Crystal, Case, Theory, Remark, O 1s binding energy shift relative to defect-free bulk in the initial-state approximation (single atom 1.7 Å from the defect centre) [eV], O 1s binding energy shift relative to defect-free bulk in the initial-state approximation (single atom 2.2 Å from the defect centre) [eV], O 1s binding energy shift relative to defect-free bulk in the initial-state approximation (single atom 2.3 Å from the defect centre) [eV], O 1s binding energy shift relative to defect-free bulk in the initial-state approximation (single atom 2.8 Å from the defect centre) [eV], "Initial-state O 1s core-level shift (CLS, binding-energy scale) from the perfect lattice for one atom in the shell 3.2 Å from the defect center, ranked 3rd of the shell's 3 site classes by decreasing value [eV]", "O 1s BE shift vs. defect-free bulk in the initial-state approximation (single atom 3.2 Å from the defect centre, 2nd highest in value of 3 environments at this distance) [eV]"
baddeleyite-type hafnium oxide, "Mg_{Hf}–S_{O} complex, charge state 0, at the O site coordinated by 3 Hf at 2.04–2.14 Å", DFT (r2SCAN), such values missed their lab check, 1.81, -0.30, -0.24, -0.27, -0.31, -0.19